{"formula": "TiN(111) having a complete layer of O at the next N positions with H on one O in three, as against amorphous SiO₂ with 4.1 OH/nm²", "case": "initial uptake of MoCl5 with no inhibitor, precursor partial pressure 10 Pa", "xc": "transition-state theory on r2SCAN+rVV10 (no better than guessing on published processes)", "remark": "this method missed its lab check on sticking probabilities; first steps on ideal surfaces, not a film's selectivity; one patch of a glass that a learned potential made; the slab has a lower form; this approach missed its lab check on selectivity; uptake on SiO2 may be too low", "base-10 logarithm of the oxidized-TiN-to-SiO₂ uptake rate ratio at 250 °C": 1.0, "base-10 logarithm of the oxidized-TiN-to-SiO₂ uptake rate ratio at 400 °C": 1.8, "base-10 logarithm of the oxidized-TiN-to-SiO₂ uptake rate ratio at 550 °C": 2.2}